Computed values

formula & case & functional & remark & result \\
\hline
(101) face of α-cristobalite (SiO2) bearing 4.9 single silanol groups per square nanometer & reaction O-H* + Ru(tmm)(CO)3 → O-Ru(CO)3(tmm·H)* (Ru(tmm)(CO)3 = tricarbonyl(trimethylenemethane)ruthenium), supercell area of 1.63 nm² & optB88-vdW//r²SCAN+rVV10 & r2SCAN+rVV10 missed its lab check on barriers; the saddle may be that of another motion & activation barrier from the adsorbed state 1.07 eV; ETS relative to the separated reactants 0.36 eV \\
Si0.5Ge0.5(100) with OH on each dimer's Si and H on its Ge, on alternate sides of the row & reaction O-H* + MoOCl4 → O-MoOCl3* + HCl, supercell area of 1.22 nm² & rev-vdW-DF2//r²SCAN+rVV10 & r2SCAN+rVV10 missed its lab check on barriers; an electron probably moves on adsorption; one random arrangement of the alloy & activation barrier from the adsorbed state 0.72 eV \\
amorphous HfO2 surface with an OH density of 6.7 nm⁻² & reaction O-H* + ZnEt2 → O-ZnEt* + C2H6 (ZnEt2 = diethylzinc), supercell area of 1.19 nm² & optB88-vdW//r²SCAN+rVV10 & r2SCAN+rVV10 missed its lab check on barriers; one patch of a glass that a learned potential made & activation barrier from the adsorbed state 0.70 eV; ETS relative to the separated reactants -0.31 eV \\
bare WC(0001), ending in W & reaction Hf(NEtMe)4 → Hf(NEtMe)3* + NEtMe* (Hf(NEtMe)4 = tetrakis(ethylmethylamido)hafnium), 0.88 nm² cell & RPBE//r²SCAN+rVV10 & r2SCAN+rVV10 missed its lab check on barriers; a lower, reacted state exists; crowded by its periodic images & activation barrier from the adsorbed state 0.98 eV \\
clean Rh(111) & reaction Ru(EtCp)2 → C14H17Ru* + H* (by C-H scission; Ru(EtCp)2 = bis(ethylcyclopentadienyl)ruthenium) at a full inhibitor layer of (dimethylamino)trimethylsilane (bound by SiMe3(NMe2) → SiC5H14N* + ½ H2; 2.0 per nm²), less one molecule per cell,, supercell area of 0.99 nm² & r²SCAN+rVV10 & not checked against measurements; crowded by its periodic images; r2SCAN+rVV10's magnetism here may be an artefact & activation barrier from the adsorbed state 0.68 eV \\
bare (001) surface of tetragonal β-Mo2N-type W2N & reaction HfCl4 → HfCl3* + Cl*, supercell area of 1.46 nm² & optB88-vdW//r²SCAN+rVV10 & r2SCAN+rVV10 missed its lab check on barriers; its electronic state is in doubt; the slab has a lower form & activation barrier from the adsorbed state 0.81 eV; ETS relative to the separated reactants -3.15 eV \\
amorphous WO3 with 4.1 OH per nm² (a model of tungsten's native oxide), carrying the product of O-H* + Ru(dmbd)(CO)3 → O-Ru(CO)3(dmbd·H)* & reaction Ru(CO)3(dmbd·H)* + H2 → RuH(CO)3(dmbd·H)* + H* (with that H on an atom that held the fragment), supercell area of 1.46 nm² & optB88-vdW//r²SCAN+rVV10 & not checked against measurements; an unconfirmed saddle; one patch of a glass that a learned potential made & activation barrier from the adsorbed state 1.18 eV; ETS relative to the separated reactants 1.03 eV \\
Si3N4 (amorphous, 4.3 F and 4.3 NH per nm² of surface) & reaction RuCp2 → Ru(C5H5)* + C5H5* (opening one of the surface's Si-N bonds; RuCp2 = bis(cyclopentadienyl)ruthenium), supercell area of 1.16 nm² & optB88-vdW//r²SCAN+rVV10 & r2SCAN+rVV10 missed its lab check on barriers; a higher saddle may lie on the way; crowded by its periodic images; its edge-sharing tetrahedra may be unusually reactive; one patch of a glass that a learned potential made; the saddle covers only part of the step; the slab has a lower form & activation barrier from the adsorbed state 2.71 eV; ETS relative to the separated reactants 1.93 eV \\
clean Mo(110) & reaction C8H20NSi* → CH2* + C7H18NSi* at a full inhibitor layer of butyl(dimethylamino)dimethylsilane (bound by SiMe2(nBu)(NMe2) → SiC8H20N* + ½ H2; 2.0 per nm²), supercell area of 1.54 nm² & r²SCAN+rVV10 & this method missed its lab check on layers' densities and losses; an unconfirmed saddle & activation energy 0.26 eV \\
AlN(0001), with NH2 on three in four of the top Al atoms and NH3 on the rest, carrying the product of Ru(chd)(CO)3 → Ru(chd)(CO)2* + CO & reaction Ru(chd)(CO)2* + H2 → RuH(CO)2(chd·H)*, supercell area of 1.00 nm² & optB88-vdW//r²SCAN+rVV10 & not checked against measurements; the polar slab has an unscreened field; the surface rearranged as it relaxed & activation barrier from the adsorbed state 0.51 eV; ETS relative to the separated reactants 0.15 eV; ΔEr for forming the adsorbed products from the non-interacting reactants -0.66 eV \\
bare TiN(100) slab & reaction CoCp2 → C10H9Co* + H* (by C-H scission, with the H going to the surface's N; CoCp2 = bis(cyclopentadienyl)cobalt), supercell area of 1.16 nm² & RPBE//r²SCAN+rVV10 & r2SCAN+rVV10 missed its lab check on barriers & activation barrier from the adsorbed state 1.32 eV; ETS relative to the separated reactants 1.60 eV \\
native oxide of molybdenum, modeled as amorphous MoO3 with 4.1 OH per nm² & reaction [C5H4N]H* + HfCl4 → [C5H4N]HfCl3* + HCl at a full inhibitor layer of pyridine (bound by pyridine → C5H4N* + H*; 2.0 per nm²), supercell area of 1.46 nm² & HSE06-D3(BJ)//r²SCAN+rVV10 & not checked against measurements; from a constrained structure, not a true saddle; its electronic state is in doubt; one patch of a glass that a learned potential made & activation barrier from the adsorbed state 2.93 eV \\
amorphous TiO2 surface with an OH density of 4.1 nm⁻² & reaction O-H* + Mo(C6H6)2 → O-Mo(C6H6)(C6H6·H)*, supercell area of 1.46 nm² & optB88-vdW//r²SCAN+rVV10 & r2SCAN+rVV10 missed its lab check on barriers; a lower path may exist; an electron probably moves on adsorption; one patch of a glass that a learned potential made; the adsorbed molecule is an ion; the path was followed in a higher electronic state & activation barrier from the adsorbed state 1.56 eV \\
bare c-TaN(100) (distorted) & reaction Si(nPr)(OMe)3 → C6H15O3Si* + H* (by C-H scission, with the H going to the surface's N; Si(nPr)(OMe)3 = trimethoxy(propyl)silane), supercell area of 1.54 nm² & RPBE//r²SCAN+rVV10 & r2SCAN+rVV10 missed its lab check on barriers; a structure isn't fully relaxed; its electronic state is in doubt; the ideal slab's distortion is peculiar to this cell & activation barrier from the adsorbed state 2.03 eV; ETS relative to the separated reactants 1.50 eV \\
clean W(110) & reaction C11H26NSi* + H2O → C11H27NOSi + H* at a full inhibitor layer of (dimethylamino)dimethyl(octyl)silane (bound by SiMe2(nOct)(NMe2) → SiC11H26N* + CH3*; 1.3 per nm²), supercell area of 1.48 nm² & RPBE//r²SCAN+rVV10 & r2SCAN+rVV10 missed its lab check on layers' densities and losses; crowded by its periodic images; the adsorbed and transition states count from slightly different forms of the surface; the reference surface relaxed to a lower form & activation barrier from the adsorbed state 1.47 eV \\
H-passivated Si(110) with a single H bonded to every outermost Si atom & reaction Si-H* + HfCl4 → Si-HfCl3* + HCl, supercell area of 1.25 nm² & r²SCAN+rVV10 & this method missed its lab check on barriers & activation barrier from the adsorbed state 2.10 eV; ETS relative to the separated reactants 1.73 eV \\